First-principles data

Rh4Ge3Sb in Pm, no. 6 / r2SCAN / reflectance at a wavelength of 450 nm 48 % / reflectance at a wavelength of 550 nm 52 % / reflectance at a wavelength of 633 nm 51 % / reflectance at a wavelength of 650 nm 51 %
LaIrAl in Pnma, no. 62 / r2SCAN / reflectance at a wavelength of 450 nm 53 % / reflectance at a wavelength of 550 nm 51 % / reflectance at a wavelength of 633 nm 49 % / reflectance at a wavelength of 650 nm 49 %
copper indium disulfide (CuInS2) in R3m, no. 160 / r2SCAN / reflectance at a wavelength of 450 nm 26 % / reflectance at a wavelength of 550 nm 25 % / reflectance at a wavelength of 633 nm 26 % / reflectance at a wavelength of 650 nm 26 %
LaAg3Sn2 in C2/m, no. 12 / r2SCAN / reflectance at a wavelength of 450 nm 54 % / reflectance at a wavelength of 550 nm 55 % / reflectance at a wavelength of 633 nm 56 % / reflectance at a wavelength of 650 nm 56 %